Calculated properties

orthorhombic LiMnO4 [No. 63] / r2SCAN meta-GGA / phonon free energy at 50 K 78 meV atom⁻¹ / phonon free energy at 100 K 76 meV atom⁻¹ / phonon free energy at 200 K 66 meV atom⁻¹ / phonon free energy at 298 K 49 meV atom⁻¹ / phonon free energy at 600 K -37 meV atom⁻¹ / phonon free energy at 1000 K -204 meV atom⁻¹
orthorhombic BaZn2As2 [No. 70] / r2SCAN+rVV10 / phonon free energy at 50 K 23 meV atom⁻¹ / phonon free energy at 100 K 17 meV atom⁻¹ / phonon free energy at 200 K -8 meV atom⁻¹ / phonon free energy at 298 K -44 meV atom⁻¹ / phonon free energy at 600 K -199 meV atom⁻¹ / phonon free energy at 1000 K -465 meV atom⁻¹
orthorhombic FeCo2B [No. 62] / r2SCAN meta-GGA / phonon free energy at 50 K 54 meV atom⁻¹ / phonon free energy at 100 K 53 meV atom⁻¹ / phonon free energy at 200 K 43 meV atom⁻¹ / phonon free energy at 298 K 25 meV atom⁻¹ / phonon free energy at 600 K -71 meV atom⁻¹ / phonon free energy at 1000 K -255 meV atom⁻¹
triclinic C14H26CoO6 [No. 2] / r2SCAN+rVV10 / phonon free energy at 50 K 226 meV atom⁻¹ / phonon free energy at 100 K 225 meV atom⁻¹ / phonon free energy at 200 K 220 meV atom⁻¹ / phonon free energy at 298 K 211 meV atom⁻¹ / phonon free energy at 600 K 165 meV atom⁻¹ / phonon free energy at 1000 K 70 meV atom⁻¹